DFT results

Within ωB97X-D3(BJ), gaseous MoO2H(iPr-amd) (name: (N,N'-diisopropylacetamidinato)hydridodioxomolybdenum) is found to have a smallest H-Mo-O angle of 98 degrees, a largest H-Mo-O angle of 99 degrees, a N-Mo-N angle of 61 degrees, a smallest N-Mo-O angle of 103 degrees, a largest N-Mo-O angle of 124 degrees and a O-Mo-O angle of 113 degrees.